First-principles data

| compound | symmetry | system | functional | remark | result |
|---|---|---|---|---|---|
| La3Pt2Si4 | C2/m | - | r2SCAN | - | density of electronic states g(E) within roughly 0.4 eV on either side of the Fermi level 0.542 states/eV per atom |
| monoclinic Ti2Zr2Hf3N7 | C2/m, no. 12 | iron-on-titanium substitution, 16.7% Fe | r2SCAN | - | density of electronic states g(E) within roughly 0.4 eV on either side of the Fermi level 0.362 states/eV per atom; electron spin polarization in an energy window around E_F -5.98 %; total magnetization of the cell 3.84 Bohr magnetons; maximum local spin moment 3.211 Bohr magnetons |
| trigonal PtSc6Te2 | P31m, no. 157 | neutral interstitial nitrogen, 27-atom cell | optB88-vdW | - | density of electronic states g(E) within roughly 0.4 eV on either side of the Fermi level 0.977 states/eV per atom |
| trigonal ordered PtS0.6SeTe0.4 | P3m1, no. 156 | - | rVV10 | - | density of electronic states g(E) within roughly 0.4 eV on either side of the Fermi level 0.306 states/eV per atom; G_Hill 25.49 GPa; VRH-averaged elastic modulus E 65.37 GPa; C11 149.9 GPa; C12 51.08 GPa; C13 32.25 GPa |
| LaCuO3 | R-3c | Bi substituting for Cu, 1 in 8 | HSE06 | doubtful: the cells may differ in a second way, such as a distortion that only some of them made, so their differences needn't come from the stated change | density of electronic states g(E) within roughly 0.4 eV on either side of the Fermi level 0.067 states/eV per atom |
| orthorhombic Pb3PdSr | Fmm2, no. 42 | - | LDA | - | density of electronic states g(E) within roughly 0.4 eV on either side of the Fermi level 0.396 states/eV per atom |
| tetragonal Ni3PdPtFe3 | P4mm, no. 99 | neutral platinum antisite on the palladium site, 32-atom cell | r2SCAN+rVV10 | - | density of electronic states g(E) within roughly 0.4 eV on either side of the Fermi level 0.714 states/eV per atom; electron spin polarization in an energy window around E_F -60.88 %; total magnetization of the cell 48.03 Bohr magnetons; maximum local spin moment 3.247 Bohr magnetons |
| monoclinic Sn4Sr | C2/c, no. 15 | lead-on-tin substitution (11-fold site), 1 in 24 | HSE06 | - | density of electronic states g(E) within roughly 0.4 eV on either side of the Fermi level 0.411 states/eV per atom |
| hexagonal InNi3 | P6_3/mmc, no. 194 | - | LDA | - | density of electronic states g(E) within roughly 0.4 eV on either side of the Fermi level 1.254 states/eV per atom; electron spin polarization in an energy window around E_F -12.16 %; maximum local spin moment 0.123 Bohr magnetons |
| trigonal IrMgSrO6 | P312, no. 149 | neutral magnesium self-interstitial, 27-atom cell | PBEsol | - | density of electronic states g(E) within roughly 0.4 eV on either side of the Fermi level 0.592 states/eV per atom |
| tetragonal Au3Cr | I4/mmm, no. 139 | neutral chromium self-interstitial, 32-atom cell | r2SCAN | doubtful | density of electronic states g(E) within roughly 0.4 eV on either side of the Fermi level 0.316 states/eV per atom; electron spin polarization in an energy window around E_F -3.63 %; total magnetization of the cell 3.86 Bohr magnetons; maximum local spin moment 4.037 Bohr magnetons |
| Hf3TiZr4O4 | P3m1 | - | PBEsol+U | - | density of electronic states g(E) within roughly 0.4 eV on either side of the Fermi level 0.342 states/eV per atom |
| hexagonal Ir3Sc5 | P6_3/mcm, no. 193 | neutral interstitial hydrogen, 32-atom cell | LDA | - | density of electronic states g(E) within roughly 0.4 eV on either side of the Fermi level 0.773 states/eV per atom |
| monoclinic Pt2La3Ge4 | C2/m, no. 12 | - | MS2 | - | density of electronic states g(E) within roughly 0.4 eV on either side of the Fermi level 0.523 states/eV per atom |
| tetragonal Nb5Se4 | I4/m, no. 87 | tin-on-niobium substitution (12-fold site), 1 in 15 | MS-B86bl | - | density of electronic states g(E) within roughly 0.4 eV on either side of the Fermi level 0.579 states/eV per atom |
| cubic CoRuMgGe | F-43m, no. 216 | neutral germanium antisite on the ruthenium site, 32-atom cell | r2SCAN | - | density of electronic states g(E) within roughly 0.4 eV on either side of the Fermi level 0.363 states/eV per atom |
| Ca4Au5Si3 | Cm | neutral Si vacancy (site 1 of 3), 36-atom cell | HSE06 | - | density of electronic states g(E) within roughly 0.4 eV on either side of the Fermi level 0.281 states/eV per atom |
| tetragonal IrNb | P4/mmm, no. 123 | yttrium-on-niobium substitution, 1 in 16 | r2SCAN+SOC | - | density of electronic states g(E) within roughly 0.4 eV on either side of the Fermi level 0.810 states/eV per atom |
| orthorhombic Al3ZnPd4La2 | C222, no. 21 | neutral lanthanum monovacancy, 30-atom cell | r2SCAN+SOC | - | density of electronic states g(E) within roughly 0.4 eV on either side of the Fermi level 0.605 states/eV per atom |
| La4GePTe2 | P2/m | - | SG4 | - | density of electronic states g(E) within roughly 0.4 eV on either side of the Fermi level 0.345 states/eV per atom |
| NpN | Fm-3m | Hf substituting for Np, 1 in 16 | PBEsol | - | density of electronic states g(E) within roughly 0.4 eV on either side of the Fermi level 1.892 states/eV per atom; electron spin polarization in an energy window around E_F 67.25 %; total magnetization of the cell 41.24 Bohr magnetons; maximum local spin moment 2.399 Bohr magnetons |
| rhombohedral Al3PtLa2 | R-3m, no. 166 | neutral lanthanum monovacancy, 24-atom cell | HSE06 | - | density of electronic states g(E) within roughly 0.4 eV on either side of the Fermi level 0.487 states/eV per atom |
| hexagonal Al5W | P6_322, no. 182 | sodium-on-tungsten substitution, 1 in 8 | PBEsol | - | density of electronic states g(E) within roughly 0.4 eV on either side of the Fermi level 0.257 states/eV per atom |
| rhombohedral InPd2RhSc4 | R-3m, no. 166 | neutral indium antisite on the palladium site, 32-atom cell | HSE06 | - | density of electronic states g(E) within roughly 0.4 eV on either side of the Fermi level 0.456 states/eV per atom |
| orthorhombic PdPtSi2 | Pmc2_1, no. 26 | germanium-on-silicon substitution (next to 2 Pd, 4 Pt and 2 Si), 6.25% Ge | r2SCAN | - | density of electronic states g(E) within roughly 0.4 eV on either side of the Fermi level 0.249 states/eV per atom |
| CaPt3Si | I4mm | - | r2SCAN | - | density of electronic states g(E) within roughly 0.4 eV on either side of the Fermi level 0.279 states/eV per atom |
| rhombohedral W6Ti | R-3m, no. 166 | hafnium-on-titanium substitution, 1 in 4 | r2SCAN+SOC | - | density of electronic states g(E) within roughly 0.4 eV on either side of the Fermi level 0.451 states/eV per atom |
| triclinic Rh3Ir2 | P-1, no. 2 | neutral rhodium monovacancy (site 1 of 3), 30-atom cell | BEEF-vdW | - | density of electronic states g(E) within roughly 0.4 eV on either side of the Fermi level 1.212 states/eV per atom |
| rhombohedral InPd4Sc2Y | R-3m, no. 166 | hafnium-on-yttrium substitution, 1 in 4 | PBEsol+SOC | - | density of electronic states g(E) within roughly 0.4 eV on either side of the Fermi level 0.582 states/eV per atom |
| tetragonal BiAu3Pd12 | P4/mmm, no. 123 | neutral gold monovacancy (site 1 of 2), 32-atom cell | PBEsol | - | density of electronic states g(E) within roughly 0.4 eV on either side of the Fermi level 1.073 states/eV per atom |
| C15 Co2Ti | Fd-3m, no. 227 | copper-on-cobalt substitution, 1 in 16 | r2SCAN | - | density of electronic states g(E) within roughly 0.4 eV on either side of the Fermi level 1.310 states/eV per atom |
| tetragonal AlGaTi | I4_1/amd, no. 141 | - | PBEsol | - | density of electronic states g(E) within roughly 0.4 eV on either side of the Fermi level 0.444 states/eV per atom |